Calculated properties

PbTiO4 (space group Cmmm) | SCAN | theoretical smallest direct gap 1.168 eV
hexagonal AlB₅N₆ (space group P6̄2m, No. 189) | PBE+D3 | energy of formation -1.12 eV per atom
monoclinic AlNbP₂Cl₂ (space group P2/m, No. 10) | PBE+D3(BJ) | density of states within about 0.2 eV of the Fermi level 0.432 states/eV per atom
tetragonal Ca₂Fe₂GeO₇ (space group P4̄2₁m, No. 113) | r2SCAN meta-GGA | net moment 0.00 μB per atom